First-principles data

- isolated neutral Ga–Se atom pair, lowest-energy electronic state found: scalar-relativistic r2SCAN gap from the lowest to the next electron configuration found with the atoms 0.25 Å apart 0.40 eV, gap from the lowest to the next electron configuration found with the atoms 0.45 Å apart 0.92 eV, gap from the lowest to the next electron configuration found with the atoms 0.5 Å apart 0.24 eV, gap from the lowest to the next electron configuration found with the atoms 0.6 Å apart 0.25 eV
- a-InZnO (In:Zn = 1:2), O atom (bonded to 2 In and 2 Zn at 1.89 to 2.30 Å), melt-quench model no. 2, without defects: LAK on r2SCAN geometries (remark: such values missed their lab check; a learned potential made the glass) ¹⁷O NMR quadrupolar coupling parameter C_Q -1.85 MHz
- clean Si(001)-(2×1) surface, reaction SiH2Cl2(g) → SiH2Cl* + Cl* (dissociative adsorption; the two halves go to the two atoms of one dimer) at whichever two nearby dimer atoms give the lowest path (bare Si and bare Si), surface cell area 2.36 nm²: RPBE//r2SCAN+rVV10 (remark: r2SCAN+rVV10 missed its lab check on barriers) Ea from the adsorbed state 0.10 eV, saddle-point energy relative to the separated reactants 0.19 eV, activation energy for the back reaction 1.73 eV, Ea,overall (largest energy increase from any state to a later one) 0.19 eV
- amorphous SiO2 with 4.1 OH per nm², Hf atom (in C2H6HfO2; bonded to 2 O, and to 3 O of the surface) of the adsorbed product of the step O-H* + O-Hf(OMe)3* → (O)2Hf(OMe)2* + MeOH (earlier: Hf(OMe)4 monomer binds at O-H and loses OMe as MeOH), coverage 0.69 per nm²: r2SCAN on r2SCAN+rVV10 geometries (remark: one small patch, and a learned potential made the glass; the surface is metastable, as it has a lower form; the product may have lower forms) Bader charge on Hf in the ground state 2.62 e, net Bader charge of the core-ionized hafnium atom, core-hole charge included 2.78 e, change in adsorbate Bader electron population from the ground state to the core-hole state (overestimates electron transfer) 0.43
- a-InGaO (In:Ga = 3:1), O atom (bonded to 3 In at 2.07 to 2.13 Å), melt-quench model no. 4, without defects: r²SCAN (remark: such values missed their lab check; a learned potential made the glass) ¹⁷O NMR quadrupolar coupling parameter C_Q 5.91 MHz, EFG asymmetry parameter η 0.17
- a-GaZnO (Ga:Zn = 1:5), Zn atom (bonded to 4 O; 2.54 Å from the defect) at interstitial H (charge -1; as a hydroxyl; nearest metals Zn at 2.2 Å, Ga at 2.3 Å, Zn at 2.5 Å, Zn at 2.6 Å and Zn at 2.7 Å): r²SCAN (remark: not checked against measurements; a learned potential made the glass; metals trap two of the electrons, and in HSE06 such forms are almost never as stable as charge +1; includes a lasting rearrangement of the glass; without the cell's charged background, about 0.2 eV higher per unit of positive charge; with the core hole its sign may differ) ΔEB(Zn 1s, initial state) with respect to the pristine-film Zn average 0.13 eV, defect-induced initial-state shift in the Zn 1s binding energy of the same atom -0.67 eV
- O vacancy in an W(110)–m-HfO₂(010)–W(110) sandwich containing 5.6 surplus O atoms per nm², within the monoclinic HfO₂ layer, d = 3.9 Å from the electrode's outermost plane, interface 1, 3 Hf neighbours, 9.4×10¹³ cm^-2: r²SCAN (remark: one site in one model; includes a wider rearrangement of the stack; not checked against measurements) E^f at EF of the metal electrode, vs. O₂ molecules 5.84 eV, ΔE_scav for O from this site to an interstitial position in the bulk-like part of the electrode (< 0 favourable) 6.00 eV, energy to move O from this site to the nearer interface (negative if favorable) 1.78 eV
- the reaction CHNH* → HCN* + H* on Si-terminated C49-TiSi2(021) (axes a < c < b): harmonic transition-state theory on rev-vdW-DF2 (remark: this method missed its lab check on barriers) log10 k_fwd (s⁻¹) at 200 °C 6.0, log10 k_fwd (s⁻¹) at 300 °C 7.2, log10 k_fwd (s⁻¹) at 400 °C 8.0, log10(k_rev/s⁻¹) at 300 °C, per site at unit coverages 4.4
- Cl-covered Ge(110), reaction P(SiH3)3(g) + Cl* → P(SiH3)2* + SiH3Cl(g) (exchange with a surface group; the two bonds swap partners) at a surface Ge atom, 1.36 nm² cell: ωB97M-V//r2SCAN+rVV10 with a CCSD(T) cluster correction (remark: not checked against measurements; includes the strain of a crowded layer) Ea from the adsorbed state 2.41 eV, saddle-point energy relative to the separated reactants 1.96 eV, barrier for the back reaction of the adsorbed products 0.37 eV
- gaseous AlCl2(Me-amd), name: dichloro(N,N'-dimethylacetamidinato)aluminium: binary-encounter-Bethe (BEB) theory on Hartree-Fock orbitals with an ωB97M-V threshold (remark: not checked against measurements) electron-impact ionization rate constant (Maxwellian EEDF, Te = 2 eV) 4.7e-16 m³/s, electron-impact ionization rate constant (Maxwellian EEDF, Te = 3 eV) 3.9e-15 m³/s, electron-impact ionization rate constant (Maxwellian EEDF, Te = 5 eV) 2.6e-14 m³/s, electron-impact ionization rate constant (Maxwellian EEDF, Te = 10 eV) 1.4e-13 m³/s
- clean Ru(0001) surface, reaction [C6H17N2Si]* + CoCp(CO)2 → [C6H17N2Si]Co(C5H5)(CO)* + CO (CoCp(CO)2 = dicarbonyl(cyclopentadienyl)cobalt) at a full inhibitor layer of bis(dimethylamino)dimethylsilane (bound by SiMe2(NMe2)2 → SiC6H17N2* + ½ H2; 1.9 per nm²), 1.57 nm² surface unit cell: r2SCAN+rVV10 (remark: its electronic state is in doubt) dTS(Co–N), reacting atoms 2.20 Å, dTS(Co–C), reacting atoms 2.35 Å
- amorphous Ta2O5 with 4.7 OH per nm², band of the O-H stretch of OH bonded to two Ta (the higher in wavenumber of 2 such; one mode per cell), 1.3 nm² cell: r2SCAN+rVV10 (remark: not checked against measurements; one small patch, and a learned potential made the glass) integrated IR absorption intensity per cell, polarised along the surface normal 19 km/mol
- gas-phase reaction Cr(C6H6)(CO)3 → Cr(C6H6)(CO)2 + CO: ωB97M-V//PBE0-D3(BJ) (remark: this method missed its lab check; unsure, as CCSD(T) disagrees; a ground state's spin is unsure) bond dissociation enthalpy at 298 K 172.7 kJ/mol, reaction Gibbs free energy at 298 K and 1 bar 120 kJ/mol, reaction Gibbs free energy at 500 K and 1 bar 83 kJ/mol, reaction Gibbs free energy at 700 K and 1 bar 47 kJ/mol
- gas-phase dissociative ionization e⁻ + ZrCpBr → ZrCp + Br⁺ + 2 e⁻: r2SCAN-D4//ωB97X-D3(BJ) (remark: not checked against measurements; a ground state's spin is unsure) thermodynamic energy threshold E_thr at 0 K 16.74 eV
- amorphous InGaZnO4 of low density (5.24 g/cm³), H atom (neighbours In at 1.86 Å (which has 5 O), In at 2.09 Å (4 O); nearest O at 2.53 and 2.59 Å) at interstitial H (charge -1; as H on metal; nearest metals In at 1.9 Å, In at 2.1 Å, Ga at 3.1 Å, Ga at 3.1 Å and Zn at 3.4 Å): r²SCAN (remark: such values missed their lab check, which had only other elements; a learned potential made the glass; usually not the lowest form at this charge) ²H quadrupole coupling constant C_Q 0.032 MHz, EFG asymmetry parameter η 0.87
- dissociation of adsorbed C₂H₂ into adsorbed CHC and H on Al/Ni-terminated NiAl(110) with 12.8 preadsorbed Al atoms per nm², 0.94 nm² surface supercell: RPBE//rev-vdW-DF2 (remark: the barrier may be too high, as the path starts above the reactants' lowest state) forward barrier Ea,fwd, referenced to the adsorbed reactant 1.60 eV, transition-state energy referenced to the vapour-phase reactant 0.21 eV, ΔEa,app (covered − clean), with gas-phase reference states 0.12 eV
- amorphous HfO2 on amorphous InGa3Zn2O8, model's 14 Hf atoms bonded to seven O in the amorphous HfO2 in a stack: PBEsol on HSE06 geometries (remark: atoms' shifts narrowly missed their lab check; one small model of the interface; the frozen core made Hf's shifts 21% too large in test molecules) site-averaged Hf 4f XPS binding energy shift from the mean peak position inside the amorphous HfO₂ (initial-state approximation) -0.01 eV, minimum initial-state Hf 4f core-level shift relative to the mean line inside the amorphous HfO₂ -0.49 eV, maximum initial-state Hf 4f core-level shift relative to the mean line inside the amorphous HfO₂ 0.30 eV
- 2H-tungsten diselenide in P6₃/mmc, O(Se)–V(W) complex, 2H polytype, at the measured lattice, charge 0, Cs symmetry, local vibrational mode: the 2nd highest of 4, an asymmetric W-O-W stretch: r²SCAN (remark: the ground state's spin is unsure) KE(defect O)/KE(mode) 0.94, angle of the mode eigenvector to the crystallographic c axis at the defect's oxygen atom 90 degrees
- polar orthorhombic (Pca21) ZrO2 with Er on 6.25% of the cation sites and compensating vacancies on 1.56% of the O sites, stress-free, one quasi-random Zr30Er2O63 cell, uniform polarization reversal through the tetragonal structure: r2SCAN+rVV10 (remark: 4f levels left out) cell volume per cation at the saddle point 34.20 Å^3, calculated energy gap (at the transition state) 4.08 eV
- gaseous Al(iBu)3⁻, doublet, anion of: triisobutylaluminium (TIBA): ωB97X-D3(BJ) (remark: the ion is at best metastable) zero-point vibrational energy (ZPVE) 9.897 eV
- Zn adatom on free-standing graphene with a 21.8° tilt grain boundary of pentagon-heptagon pairs: RPBE on r2SCAN+rVV10 geometries (remark: not checked against measurements) through-plane migration barrier across the sheet from the landing site 7.16 eV
- reaction [Ga(H₂O)₆]³⁺ + H₂PO₂⁻ ⇌ [Ga(H₂PO₂)(H₂O)₅]²⁺ + H₂O in aqueous solution, ligand, in any protonation state: hypophosphite: ωB97M-V/SMD//B3LYP-D4 with 12 explicit outer waters (remark: this method missed its lab check; the method's mean absolute error on like measurements is 1.8 log units) decadic logarithm of the complexation constant at 25 °C 3.7, ΔG°_rxn(25 °C) -21.1 kJ/mol
- reaction Rh(C2H4)2(acac)* → Rh(CH3C(O)CHC(CH2)O)(C2H4)2* + H* on Rh(211), acac: acetylacetonate: RPBE//rev-vdW-DF2 forward barrier Ea,fwd, referenced to the adsorbed reactant 0.48 eV, transition-state energy referenced to the vapour-phase reactant 0.44 eV
- a-In–Ga–Zn–O with cation ratio In:Ga:Zn = 1:2:1, O atom (bonded to 2 Ga and 1 Zn; 2.48 Å from the defect) at an O vacancy (charge +2; the missing O was bonded to 3 Ga; nearest metals Ga at 2.0 Å, Ga at 2.1 Å, Ga at 2.2 Å, Zn at 2.7 Å and Zn at 3.1 Å): LAK on r2SCAN geometries (remark: such values missed their lab check; a learned potential made the glass) ¹⁷O NMR quadrupolar coupling parameter C_Q 4.66 MHz